Simulation summary

crystal; system; theory; remark; result
bare Ru(0001); "reaction [C4H10O3P]* + HfI4 → I* + [C4H10O3P]HfI3* at a full inhibitor layer of butylphosphonic acid (bound by BuPO3H2 → PC4H10O3* + ½ H2; 5.7 per nm²), less one molecule per cell,, 1.57 nm² cell"; r2SCAN+rVV10; "not checked against measurements; includes a rearrangement of the surface; the reference layer relaxed to a lower form; the top may be a constrained point on the way into the layer"; transition-state energy (relative to the separated reactants) 0.98 eV
methylated amorphous SiO₂ as a model for SiOCH, with 2.8 Si–CH₃ nm⁻² and 1.4 OH nm⁻²; "reaction O-H* + Ta(NtBu)(NMe2)3 → O-Ta(NtBu)(NMe2)2* + HNMe2 (Ta(NtBu)(NMe2)3 = (tert-butylimido)tris(dimethylamido)tantalum) at a full inhibitor layer of (dimethylamino)trimethylsilane (bound by SiMe3(NMe2) + H* → SiC3H9* + C2H7N; 0.7 per nm²), 1.45 nm² supercell"; ωB97M-V//r2SCAN+rVV10; "not checked against measurements; one patch of a glass that a learned potential made; the slab may have a lower form"; "transition-state energy (relative to the separated reactants) -0.35 eV; activation barrier (from the adsorbed state) 0.72 eV; reaction energy (from the separated reactants to the adsorbed products) -1.53 eV; reaction energy (from the separated reactants to the separated products) -0.89 eV"
amorphous Si₃N₄ with 4.3×10¹⁴ cm⁻² NH₂ and 4.3×10¹⁴ cm⁻² NH; "reaction N-H* + Ru(dmpd)2 → N-Ru(dmpd)* + Hdmpd (Ru(dmpd)2 = bis(2,4-dimethylpentadienyl)ruthenium) at a full inhibitor layer of acetylacetone (enol) (bound by Hacac + NH2* → C5H7O2* + NH3; 3.4 per nm²), less one molecule per cell,, 1.16 nm² supercell"; ωB97M-V//r2SCAN+rVV10; "not checked against measurements; a higher saddle may lie on the way; its edge-sharing tetrahedra may be unusually reactive; one patch of a glass that a learned potential made; the slab has a lower form"; "transition-state energy (relative to the separated reactants) 1.86 eV; activation barrier (from the adsorbed state) 2.83 eV; shift of the transition-state energy by the inhibitor (inhibited less uninhibited surface, each at its best site) 1.28 eV"
OH-terminated amorphous HfO₂ (6.7 OH nm⁻²); reaction AlMe2(OiPr) → AlMe(OiPr)* + Me* (AlMe2(OiPr) = isopropoxodimethylaluminium), 1.19 nm² supercell; rev-vdW-DF2//r2SCAN+rVV10; "r2SCAN+rVV10 missed its lab check on barriers; one patch of a glass that a learned potential made"; transition-state energy (relative to the separated reactants) -1.45 eV
clean TiN(100); "reaction MoO2Br2 → MoO2Br* + Br* at a full inhibitor layer of butanethiol (bound by BuSH → C4H9S* + ½ H2; 5.6 per nm²), less one molecule per cell,, 1.78 nm² supercell"; rev-vdW-DF2//r2SCAN+rVV10; "not checked against measurements; from a constrained structure, not a true saddle; the inhibitors move aside, over an unknown barrier; the reference layer relaxed to a lower form; the top may be a constrained point on the way into the layer"; "transition-state energy (relative to the separated reactants) 0.16 eV; shift of the transition-state energy by the inhibitor (inhibited less uninhibited surface, each at its best site) 3.64 eV"
clean W(110); "reaction Si(nPr)(OMe)3 → C6H15O3Si* + H* (by C-H scission; Si(nPr)(OMe)3 = trimethoxy(propyl)silane), 1.13 nm² supercell"; rev-vdW-DF2//r2SCAN+rVV10; r2SCAN+rVV10 missed its lab check on barriers; transition-state energy (relative to the separated reactants) -1.54 eV
clean Cu(111); "reaction [C4H9S]* + SiH3(NiPr2) → NiPr2* + [C4H9S]SiH3 (SiH3(NiPr2) = (diisopropylamino)silane) at a full inhibitor layer of butanethiol (bound by BuSH → C4H9S* + ½ H2; 6.1 per nm²), 1.48 nm² supercell"; r2SCAN+rVV10; "not checked against measurements; a surface atom is drawn up, over an unknown barrier; an inhibitor lifts off the surface, over an unknown barrier; from a constrained structure, not a true saddle"; "transition-state energy (relative to the separated reactants) 3.52 eV; activation barrier (from the adsorbed state) 3.88 eV"
OH-terminated amorphous Al₂O₃ (7.2 OH nm⁻²); "reaction MoCl5 → MoCl4* + Cl* at a full inhibitor layer of benzotriazole (bound by benzotriazole + OH* → C6H4N3* + H2O; 3.6 per nm²), 1.11 nm² supercell"; rev-vdW-DF2//r2SCAN+rVV10; "not checked against measurements; a structure isn't fully relaxed; one patch of a glass that a learned potential made; the slab has a lower form; the top may be a constrained point on the way into the layer"; "transition-state energy (relative to the separated reactants) 2.99 eV; shift of the transition-state energy by the inhibitor (inhibited less uninhibited surface, each at its best site) 4.41 eV"
OH-terminated amorphous TiO₂ (4.1 OH nm⁻²); "reaction Ru(tmm)(CO)3 → Ru(tmm)(CO)2* + CO (Ru(tmm)(CO)3 = tricarbonyl(trimethylenemethane)ruthenium) at a full inhibitor layer of ethanol (bound by EtOH + OH* → C2H5O* + H2O; 4.1 per nm²), 1.46 nm² supercell"; r2SCAN+rVV10; "not checked against measurements; one patch of a glass that a learned potential made"; "transition-state energy (relative to the separated reactants) 1.35 eV; activation barrier (from the adsorbed state) 2.05 eV; shift of the transition-state energy by the inhibitor (inhibited less uninhibited surface, each at its best site) 0.37 eV; reaction energy (from the separated reactants to the adsorbed products) 0.69 eV; reaction energy (from the separated reactants to the separated products) 0.89 eV"
hydroxylated m-ZrO₂(-111) surface (4.5 bridging OH/nm²); "reaction [C4H8O]H* + Ru(EtCp)2 → [C4H8O]Ru(EtCp)* + EtCpH (Ru(EtCp)2 = bis(ethylcyclopentadienyl)ruthenium) at a full inhibitor layer of butanal (bound by butanal + H* → C4H9O*; 3.0 per nm²), 1.33 nm² supercell"; HSE06-D3(BJ)//r2SCAN+rVV10; "not checked against measurements; from a constrained structure, not a true saddle"; "transition-state energy (relative to the separated reactants) 1.55 eV; activation barrier (from the adsorbed state) 2.31 eV"
bare Mo(110); "reaction [C4H9O3P]H* + MoCl5 → [C4H9O3P]MoCl4* + HCl at a full inhibitor layer of butylphosphonic acid (bound by BuPO3H2 → PC4H10O3* + ½ H2; 5.9 per nm²), less one molecule per cell,, 1.54 nm² cell"; rev-vdW-DF2//r2SCAN+rVV10; "not checked against measurements; from a constrained structure, not a true saddle; the reference layer relaxed to a lower form"; transition-state energy (relative to the separated reactants) 0.99 eV
amorphous WO₃ with 4.1 OH/nm² (model of the native oxide on W); "reaction O-H* + Ru(EtCp)2 → O-Ru(EtCp)* + EtCpH (Ru(EtCp)2 = bis(ethylcyclopentadienyl)ruthenium) at a full inhibitor layer of trimethoxy(propyl)silane (bound by Si(nPr)(OMe)3 + H* → SiC5H13O2* + CH4O; 2.0 per nm²), less one molecule per cell,, 1.46 nm² supercell"; optB88-vdW//r2SCAN+rVV10; "not checked against measurements; from a constrained structure, not a true saddle; one patch of a glass that a learned potential made"; "transition-state energy (relative to the separated reactants) -0.36 eV; activation barrier (from the adsorbed state) 1.04 eV; shift of the transition-state energy by the inhibitor (inhibited less uninhibited surface, each at its best site) 0.03 eV"